r2SCAN+rVV10 gives Ti4TaNbMoAl9 in Pmmm (remark: doubtful: it includes the strain energy of another functional's geometry) an energy of mixing from Ti4TaNb2Al9 and Ti4TaMo2Al9 in the Pmmm structure of -9.919 meV/atom.